We ran r2SCAN+rVV10 on Cs₂LiFeO₄ (I4̄, No. 82) and found that its density is 4.67 g/cm³, its energy above competing phases is 66 meV/atom and its cohesive energy is 4.12 eV/atom. We ran HSE06 on Na₃Ni₃PtO₈ (C2/m, No. 12) and found that its band gap by HSE06 is 1.58 eV. We ran r2SCAN+rVV10 on Eu₂PO₃N (P1̄, No. 2) and found that its largest atomic moment is 6.71 μB, its magnetisation is 1.70 T and its lead of parallel spins over the best other order is 6 meV per magnetic atom. We ran r2SCAN on Zn₂Ge₃O₈ (P4₃32, No. 212) and found that its magnetic moment is 0.00 μB/atom.